We ran HISS on a free-standing 2D crystal of W2S3Te [C2/m, #12] (2 layers) and found that its theoretical smallest direct gap is 2.098 eV and its hole mass (harmonic mean over directions) is 0.660 m_e.
When the (100) surface plane of AlSc2Y2N5 [C2/m, #12] (18.8 Å film) is calculated with r2SCAN+SOC (remark: doubtful: the gap is so narrow that the bands may be crossed or inverted), the theoretical smallest direct gap is 0.146 eV.